First-principles data

crystal; theory; remark; ΔE_r (each adsorbed species calculated separately) [eV]
loss of one H atom from adsorbed CHC(C)O to the Mo(321) surface, leaving CC(C)O* and H*; optB88-vdW//rev-vdW-DF2; not checked against measurements; 0.04
reaction TiCl* + H* → Ti* + HCl* on Al-terminated Al₃Ti(110); rev-vdW-DF2; this method puts whole depositions too far uphill; 2.24